DFT results

We ran r2SCAN on Sb at the Si position (SbSi) in CaSiN2 (No. 122) (1 in 16) and found that its net μ_spin per cell is 1 Bohr magnetons and its largest local spin magnetic moment μ_spin is 0.125 Bohr magnetons.